Calculated properties

- dimerized Ge(100)-(2×1) with one terminal Ge-Br bond per dimer atom, etch step (*Ge)2GeBr2 + H2O(g) → (*Ge)GeBr2(OH) + *GeH (H2O breaking the Ge-Ge back bond; once the site has reacted with 1 Br2), 1.28 nm² cell: r2SCAN+rVV10 (remark: includes the strain of a crowded layer; one ligand starts as a bridge to another atom; other bonds change too) zero-point correction to the reaction energy (from the separated reactants to the product) 0.00 eV